DFT results

r²SCAN gives Al$_{11}$Mg (P6/mmm, no. 191) a colour CIELAB (L*) of 97, a colour CIELAB (a*) of 0.00, a colour CIELAB (b*) of 0.00 and a colour CIELAB (C*) of 0.00.